When a Mo atom (bonded to 6 C) of intact adsorbed Mo(CO)6 on bare a-InGaZnO4 (surface coverage 0.86 nm⁻²) is calculated with PBEsol ΔSCF on r2SCAN+rVV10 geometries (remark: not checked against measurements; one small patch, and a learned potential made the glass; less sure for a transition metal in a compound), the core-level Mo 3d5/2 binding-energy shift (relative to Mo bonded to 6 C in gaseous hexacarbonylmolybdenum) is -0.29 eV.

We ran DFT (r2SCAN) on a defect pair of a Sn dopant on a Si site and a vacancy on the O sublattice (Sn_Si–V_O) in alpha-quartz SiO2 [P3221] (net charge +2 e) (remark: such values missed their lab check; an unsure alignment) and found that its O 1s initial-state CLS (binding-energy scale, perfect-crystal reference) of one atom at a distance of 4.9 Å from the defect centre is 2.61 eV, its O 1s initial-state CLS (binding-energy scale, perfect-crystal reference) of one atom at a distance of 5.2 Å from the defect centre is 1.58 eV, its Si 2p binding energy shift from the defect-free crystal in the initial-state approximation, for one atom 5.8 Å from the defect centre (lower value of 2 site types at this distance) is 2.08 eV, its initial-state chemical shift of the silicon 2p binding energy, referenced to the perfect lattice, for the atom with the higher value of 2 distinct kinds lying 5.8 Å from the centre of the defect is 2.21 eV, its Si 2p initial-state CLS (binding-energy scale, perfect-crystal reference) of one atom at a distance of 5.9 Å from the defect centre is 1.84 eV and its O 1s initial-state CLS (binding-energy scale, perfect-crystal reference) of one atom at a distance of 7.2 Å from the defect centre is 1.81 eV.